Simulation summary

Calculations on MgTiN2 (space group I41/amd) (on the lattice of MgTaN2) with r2SCAN yield a mean distance to the nearest neighbour of 2.098 Å and a mean distance from the Ti site to its 6 nearest neighbours of 2.126 Å.
Calculations on WTlOBr4 (space group C2/m) with r2SCAN+rVV10 yield a mean distance from Br to its nearest neighbour of 2.516 Å.
With PBEsol, we obtain for Ba3Lu4O9 (space group R32) (+3.6% shear strain between [11-20] and [1-100]) an energy relative to the unstrained cell of 3.777 meV/atom and a shear stress of 2.118 GPa.
Calculations on δ-hafnium(III) nitride with optB88-vdW yield a density of states within about 0.4 eV of the Fermi level of 0.303 states/eV per atom and a highest zone-centre vibration of the computed cell of 494.6 cm⁻¹.
Calculations on MgBeGe2As4 (space group #82) with LDA yield a mean electron mass of 0.19 m_e.
Calculations on Rb6OTe2 (space group #225) with r2SCAN (remark: without LO-TO splitting) yield a top optical phonon of 294 cm-1.
Calculations on MoWAl (space group I4mm) with r2SCAN yield a density of states within about 0.2 eV of the Fermi level of 0.738 states/eV per atom, a mean Fermi velocity of 3.697 10⁵ m/s, a Drude plasma energy (mean over directions) of 4.972 eV, a Drude plasma energy (in the basal plane) of 4.463 eV, a Drude plasma energy (along c) of 5.858 eV and a resistivity times mean free path, ρλ (mean over directions) of 9.297 10⁻¹⁶ Ω m².
Calculations on AuAsO2 (space group #11) with r2SCAN (remark: doubtful: it relaxed to a cell whose proportions differ from the given one's by over 8%) yield a volume of 15.6 Å³/atom.
Calculations on Mn2FeGa (space group #216) (-2% equibiaxial strain in (001)) with r2SCAN yield a density of states within about 0.2 eV of the Fermi level of 0.651 states/eV per atom, a mean Fermi velocity of 2.211 10⁵ m/s, a spin polarisation near the Fermi level of 38.11 %, a largest spin moment on one atom of 3.298 μB, an energy relative to the unstrained cell of 1.771 meV/atom and a mean in-plane stress, positive in tension of -0.983 GPa.
Calculations on Au3Si (space group #47) with r2SCAN yield an energy of formation of 0.17 eV/atom.
With HSE06, we obtain for Hf2RhCu3 (space group #99) a volume of 15.5 Å³/atom.
With PBEsol, we obtain for SrCaO2 (space group #141) an energy of formation of -2.92 eV/atom.